1. Mo(CO)2 adsorbate on Mo(321): optB88-vdW//rev-vdW-DF2 (remark: the same calculation in rev-vdW-DF2 missed its lab check) E_form using solid Mo and CH4, H2O and H2 gases as references 1.07 eV
2. gaseous GeBr3I, name: tribromoiodogermane: ωB97M-V//ωB97X-D3(BJ) iodine 5p content of the orbital vacated by vertical electron removal 88 %, bromine 4p content of the orbital vacated by vertical electron removal 11 %, RMS radius of the vertically ionized orbital 1.9 Å